| Compound | Space group | Theory | Zinc 3d occupation number per atom | Zn 3d-band center vs. EF (occupied states) [eV] | Bismuth 6s occupation number per atom | Bi 6s-band center vs. EF (occupied states) [eV] | Bismuth 6p occupation number per atom | Bi 6p-band center vs. EF (occupied states) [eV] |
|---|---|---|---|---|---|---|---|---|
| orthorhombic SrZnBi2 | Pnma | r2SCAN+rVV10 | 10 | -7.81 | 1.8 | -10.99 | 4.1 | -2.46 |